Calculated properties

GaNiSr₂ in No. 38 by r2SCAN → formation energy from the elements -0.23 eV atom⁻¹
Cu₅Si₂ in No. 63 by r2SCAN → magnetization M 0.00 μB/atom
WScSi in No. 62 by r2SCAN → incompressibility 162 GPa
NiZr₃Ge₃ in No. 12 by r2SCAN → crystal density 7.50 g/cm3, E_compound − E_competing phases 10 meV/atom, cohesive energy Ec 5.62 eV atom⁻¹, density of states at the Fermi energy 0.46 per eV per atom